DFT results

CdZn2Se3 (Cc)
functional: r2SCAN+rVV10
volumetric mass density: 5.47 g/cc
E_hull (compound itself excluded from the hull): 6 meV atom⁻¹
crystal binding energy relative to isolated atoms: 2.91 eV per atom

cadmium zinc sulfide Cd2ZnS3 (Cc)
functional: r2SCAN+rVV10
volumetric mass density: 4.66 g/cc
E_hull (compound itself excluded from the hull): 8 meV atom⁻¹
crystal binding energy relative to isolated atoms: 3.10 eV per atom

TiNiSi-type LaPdSn
functional: r2SCAN+rVV10
volumetric mass density: 8.29 g/cc
E_hull (compound itself excluded from the hull): 19 meV atom⁻¹
crystal binding energy relative to isolated atoms: 5.00 eV per atom
D(EF): 0.79 per eV per atom

hafnium tungsten oxide HfWO4 (I41/amd)
functional: r2SCAN+U
volumetric mass density: 11.25 g/cc
E_hull (compound itself excluded from the hull): 46 meV atom⁻¹

LiSc4Se5S (C2/m)
functional: r²SCAN
volumetric mass density: 4.32 g/cc
E_hull (compound itself excluded from the hull): 26 meV atom⁻¹
crystal binding energy relative to isolated atoms: 4.96 eV per atom
D(EF): 0.31 per eV per atom

β-InSe (P63/mmc)
functional: r2SCAN+rVV10
volumetric mass density: 5.44 g/cc
E_hull (compound itself excluded from the hull): -41 meV atom⁻¹
crystal binding energy relative to isolated atoms: 3.33 eV per atom
measured: density 5.55 g/cm³ (hexagonal)

Ba2CuGeSi2 (Fmmm)
functional: r2SCAN+rVV10
volumetric mass density: 5.09 g/cc
E_hull (compound itself excluded from the hull): 1 meV atom⁻¹
crystal binding energy relative to isolated atoms: 4.26 eV per atom
D(EF): 0.17 per eV per atom

Ba11Cd8Bi14 (C2/m)
functional: GGA-PBEsol
volumetric mass density: 7.64 g/cc
E_hull (compound itself excluded from the hull): -1 meV atom⁻¹
D(EF): 0.18 per eV per atom

scandium indium sulfide ScInS3 (Cmc21)
functional: r2SCAN+rVV10
volumetric mass density: 3.65 g/cc
E_hull (compound itself excluded from the hull): 52 meV atom⁻¹
crystal binding energy relative to isolated atoms: 4.66 eV per atom

ZnTiNb2O8 (C2/c)
functional: r2SCAN+rVV10
volumetric mass density: 5.40 g/cc
E_hull (compound itself excluded from the hull): 3 meV atom⁻¹
crystal binding energy relative to isolated atoms: 6.44 eV per atom

pyrite-type CdSe2 (Pa-3)
functional: r²SCAN
volumetric mass density: 6.03 g/cc
E_hull (compound itself excluded from the hull): 44 meV atom⁻¹
crystal binding energy relative to isolated atoms: 2.51 eV per atom

calcium bismuth antimonide Ca5Bi2Sb2 (Cmce)
functional: r2SCAN+rVV10
volumetric mass density: 5.13 g/cc
E_hull (compound itself excluded from the hull): 13 meV atom⁻¹
crystal binding energy relative to isolated atoms: 3.51 eV per atom
D(EF): 0.22 per eV per atom

Pb2Bi2O2S3 (C2/m)
functional: r2SCAN+rVV10
volumetric mass density: 7.92 g/cc
E_hull (compound itself excluded from the hull): 29 meV atom⁻¹
crystal binding energy relative to isolated atoms: 3.80 eV per atom

Ti-Ir-Ga compound Ti2IrGa3 (P63/mmc)
functional: r²SCAN
volumetric mass density: 8.91 g/cc
E_hull (compound itself excluded from the hull): 19 meV atom⁻¹
crystal binding energy relative to isolated atoms: 4.82 eV per atom
D(EF): 0.45 per eV per atom

silver tin phosphide Ag3SnP7 (P21/m)
functional: r²SCAN
volumetric mass density: 4.96 g/cc
E_hull (compound itself excluded from the hull): -16 meV atom⁻¹
crystal binding energy relative to isolated atoms: 3.32 eV per atom

rubidium yttrium oxide RbYO2 (R-3m)
functional: r²SCAN
volumetric mass density: 5.01 g/cc
E_hull (compound itself excluded from the hull): -116 meV atom⁻¹
crystal binding energy relative to isolated atoms: 5.58 eV per atom

SrSCl (C2/m)
functional: r2SCAN+U
volumetric mass density: 1.93 g/cc

zirconium nitride Zr3N4 (Pnma)
functional: r2SCAN+rVV10
volumetric mass density: 6.34 g/cc
E_hull (compound itself excluded from the hull): -37 meV atom⁻¹
crystal binding energy relative to isolated atoms: 7.18 eV per atom
measured: Zr3N4 (phase not stated): density 5.9 g/cm³

RaTeO4 (Pbcn)
functional: r²SCAN
volumetric mass density: 6.40 g/cc
E_hull (compound itself excluded from the hull): -47 meV atom⁻¹
crystal binding energy relative to isolated atoms: 4.41 eV per atom

titanium gallium nitride Ti4GaN2 (Cmcm)
functional: r²SCAN
volumetric mass density: 5.56 g/cc
E_hull (compound itself excluded from the hull): 31 meV atom⁻¹
crystal binding energy relative to isolated atoms: 5.83 eV per atom
D(EF): 0.43 per eV per atom

iron rhodium germanide Fe2RhGe (F-43m)
functional: r²SCAN
volumetric mass density: 9.39 g/cc
E_hull (compound itself excluded from the hull): 63 meV atom⁻¹
crystal binding energy relative to isolated atoms: 4.87 eV per atom
D(EF): 0.56 per eV per atom

scandium indium telluride ScInTe3 (R3m)
functional: r2SCAN+rVV10
volumetric mass density: 5.46 g/cc
E_hull (compound itself excluded from the hull): 12 meV atom⁻¹
crystal binding energy relative to isolated atoms: 3.79 eV per atom

Y2GeO5 (C2/c)
functional: r2SCAN+rVV10
volumetric mass density: 4.95 g/cc
E_hull (compound itself excluded from the hull): 16 meV atom⁻¹
crystal binding energy relative to isolated atoms: 6.60 eV per atom
measured: Y2GeO5 (phase not stated): density 4.83 g/cm³

CaTeO3 (R-3)
functional: r²SCAN
volumetric mass density: 4.08 g/cc
E_hull (compound itself excluded from the hull): 35 meV atom⁻¹
crystal binding energy relative to isolated atoms: 4.67 eV per atom

Ta-W compound Ta7W5 (P4/mmm)
functional: r²SCAN
volumetric mass density: 17.82 g/cc
E_hull (compound itself excluded from the hull): 6 meV atom⁻¹
crystal binding energy relative to isolated atoms: 8.02 eV per atom
D(EF): 0.89 per eV per atom

lanthanum scandium gallium oxide La2Sc2Ga2O (I4/mmm)
functional: r²SCAN
volumetric mass density: 5.51 g/cc
E_hull (compound itself excluded from the hull): -80 meV atom⁻¹
crystal binding energy relative to isolated atoms: 4.93 eV per atom
D(EF): 0.33 per eV per atom

Na6Cu9(PO4)8 (P-1)
functional: r2SCAN+U
volumetric mass density: 3.90 g/cc
E_hull (compound itself excluded from the hull): -6 meV atom⁻¹

CsAg(NO3)2 (C2/m)
functional: r2SCAN+rVV10
volumetric mass density: 4.06 g/cc
E_hull (compound itself excluded from the hull): -2 meV atom⁻¹
crystal binding energy relative to isolated atoms: 3.80 eV per atom

Sr2MgAg2 (C2/c)
functional: r²SCAN
volumetric mass density: 4.69 g/cc
E_hull (compound itself excluded from the hull): 10 meV atom⁻¹
crystal binding energy relative to isolated atoms: 2.45 eV per atom
D(EF): 0.54 per eV per atom

manganese vanadium oxide Mn2V3O8 (C2/m)
functional: r2SCAN+U
volumetric mass density: 4.55 g/cc
E_hull (compound itself excluded from the hull): 27 meV atom⁻¹

NaWO3 (Pm-3m)
functional: r²SCAN
volumetric mass density: 7.27 g/cc
E_hull (compound itself excluded from the hull): 4 meV atom⁻¹
crystal binding energy relative to isolated atoms: 5.80 eV per atom
D(EF): 0.19 per eV per atom

Ti4O3N (Pm-3m)
functional: r²SCAN
volumetric mass density: 5.44 g/cc
E_hull (compound itself excluded from the hull): 207 meV atom⁻¹
crystal binding energy relative to isolated atoms: 6.39 eV per atom
D(EF): 0.58 per eV per atom